the reaction (MeCp)* → cyclo[C(CH2)CHCHCHCH]* + H* on Si-terminated PtSi(011) (axes b < a < c); rev-vdW-DF2 (remark: this method missed its lab check; the barrier may be too low, as DFT didn't follow the whole path); reaction barrier measured from the adsorbed reactant: 0.90 eV